When one CH4 molecule in low-density amorphous SiO₂ (at the bottleneck of one simulation cell, within a ring of 10 Si and 10 O, centered 2.79 Å from the nearest atom of the unperturbed glass, shortest contact H···O 2.42 Å) is calculated with r2SCAN+rVV10 (remark: the glass is a bond-switching model), the hop length d over the migration barrier is 5.4 Å, the Δr_max of the glass atoms (initial to final state of the jump) is 0.1 Å, the activation energy for that single hop out of the shallower well (coarser computational settings) is 0.25 eV and the activation energy for that single hop out of the deeper well (coarser computational settings) is 0.28 eV.
When one N2 molecule in porous organosilicate glass (SiCOH) with two methyl groups to three Si (modelled as Si27C18O45H54) (at one cell's bottleneck, centred 2.7 Å from the nearest atom of the undisturbed glass, closest contact N to H 2.87 Å) is calculated with r2SCAN+rVV10 (remark: the glass is a bond-switching model; the top is approximate, as no saddle converged), the hop length d over the migration barrier is 3.4 Å, the Δr_max of the glass atoms (initial to final state of the jump) is 0.2 Å, the activation energy for that single hop out of the shallower well (coarser computational settings) is 0.03 eV and the activation energy for that single hop out of the deeper well (coarser computational settings) is 0.04 eV.